PBE0-D3(BJ)/SMD//B3LYP-D4 predicts that the aqueous cleavage of the Si-N bond of Si(NHSiH3)2F-NHSiH3 (a cluster model of silicon nitride) by water (helped by H2PO4⁻) (3 further explicit waters, etchant at 1 mol/L, an alternative to the lowest path found, associative path) (remark: this method missed its lab check; ωB97M-V's Si-N barriers are far below those from measured etch rates) has a largest free energy barrier at 25 °C measured from the reactants or any preceding minimum of 43.4 kJ/mol.
PBE0-D3(BJ)/SMD//B3LYP-D4 predicts that the aqueous cleavage of the Si-C bond of Si(OH)3-CH2SiH3 (a cluster model of SiC or SiCO) by HF (3 further explicit waters, etchant at 1 mol/L, an alternative to the lowest path found, direct path with no adduct) (remark: this method missed its lab check) has a largest free energy barrier at 25 °C measured from the reactants or any preceding minimum of 165.0 kJ/mol.